DFT results

Q: What does r2SCAN+rVV10 give for the reaction Ta-O + CH3OH → Ta-OCH3 + H-O of one molecule with one Ta-O bond in non-crystalline Ta2O5 (single typical site, bond length 1.84 Å, target Ta coordination: 6 O, leaving O coordination: 2 Ta, bond angle at O: 145°, molecule alongside but not yet reacted) (remark: a learned potential made the glass; other bonds change too)?
A: The distance from the attacked Ta to the leaving O is 1.85 Å, the distance from the attacked Ta to the molecule's O is 4.14 Å, the distance from the molecule's O to the transferred H is 1.04 Å and the distance from the leaving O to the transferred H is 4.80 Å.